DFT results

Task: estimate the r2SCAN+D4 result for the (010) Cs₂TeO₂F₄ surface (C2/m) (t_film = 12.5 Å) (remark: doubtful: it includes the strain energy of another functional's geometry).
Answer: E_surf 0.28 J/m^2

Q: What does r2SCAN give for Te substituting for Se (6-fold site) in Nb3Se4 (P63/m) (1 in 24)?
A: The density of states N(E) averaged over approximately EF ± 0.4 eV is 0.429 states/eV per atom.

Task: estimate the r2SCAN result for TeSe₂O₆ (P2₁/c).
Answer: hole eff. mass (directional harmonic avg.) 0.477 m_0 and median optical excitation energy 5.942 eV

Q: What does DD-PBE0 give for an As_{Se} center in LiCu₂TaSe₄ (P4̄2m) (1 of 16 replaced)?
A: The computed largest gap near EF is 1.528 eV, the computed gap between the highest occupied and lowest unoccupied levels is 0.956 eV, the net spin magnetic moment per cell is 1 μB and the maximum atom-resolved spin moment is 0.230 μB.

Task: estimate the r2SCAN+D3(BJ) result for Sb substituting for Se (site 2 of 2) in Hg4S3Se (P3m1) (1 in 6) (remark: doubtful: the moment doesn't fit the electron count, so bands are partly filled on this k-mesh).
Answer: net spin magnetic moment per cell 0.666 μB and maximum atom-resolved spin moment 0.147 μB

Q: What does r2SCAN-L give for ZrRu₃C (Pm3̄m)?
A: The density of states N(E) averaged over approximately EF ± 0.4 eV is 0.346 states/eV per atom.

Task: estimate the HSE06 result for Fe₂O₃ (R3̄c) (remark: doubtful: the run may have ended in a false, metastable or unconverged electronic or spin state).
Answer: computed VBM–CBM gap 2.07 eV
In the lab, it shows a band gap of 2.2 eV (hematite).

Task: estimate the HSEsol+SOC result for the (110) surface of MgRuGa (I4mm) (11.2 Å film) (remark: doubtful: it includes the strain energy of another functional's geometry).
Answer: E_surf 1.78 J/m^2

Q: What does HSE06 give for the (100) surface of Rb2AgNbS4 (Fddd) (7.3 Å film) (remark: doubtful: it includes the strain energy of another functional's geometry)?
A: The E_surf is 0.95 J/m^2.

Q: What does LDA give for tetragonal SnO?
A: The density of states N(E) averaged over approximately EF ± 0.2 eV is 0.047 states/eV per atom.

Q: What does r2SCAN give for AlB2SbAs2 (Cm) (remark: doubtful: it relaxed to a cell whose proportions differ from the given one's by over 8%)?
A: The volume is 18.0 Å³/atom.

Task: estimate the MS0 result for an As_{Al}⁰ center (next to 2 As and 2 P) in In₄Al₄P₃As₅ (Cm) (32-atom simulation cell).
Answer: computed largest gap near EF 0.551 eV and computed gap between the highest occupied and lowest unoccupied levels 0.551 eV

Q: What does optPBE-vdW give for a Vac_{Zn}⁰ center (7-fold site) in Sr₄MgZn₃ (Pmm2) (32-atom simulation cell)?
A: The density of states N(E) averaged over approximately EF ± 0.4 eV is 0.933 states/eV per atom.

Q: What does PBEsol give for a Sc_{Gd} center in M'-type GdTaO₄ (1 of 4 replaced)?
A: The net spin magnetic moment per cell is 21 μB and the maximum atom-resolved spin moment is 6.862 μB.

Q: What does r2SCAN give for a neutral Cr vacancy in WCr2PtN (P4/mmm) (40-atom cell)?
A: The density of states N(E) averaged over approximately EF ± 0.4 eV is 0.624 states/eV per atom, the spin polarization P close to the Fermi level is -4.15 % and the maximum atom-resolved spin moment is 2.441 μB.

Q: What does LDA give for KNaLi₄Ag₂I₈ (Cm)?
A: The volume is 34.1 Å³/atom.